Calculated properties

Bi4SeTe5 [R-3m], -0.8% uniaxial strain along [1-100] / r2SCAN+rVV10 / unit cell dimension a 4.323 Å / c 62.43 Å / calculated density 7.617 g/cm³ / average nearest-neighbor distance 3.071 Å / smallest first-neighbour distance of selenium 3.096 Å / longest Se bond length in the first coordination shell 3.102 Å
monoclinic TlCdFBr2 [P2_1/m] / r2SCAN+rVV10 (remark: doubtful) / harmonic mean of the directional hole effective masses 1.331 m0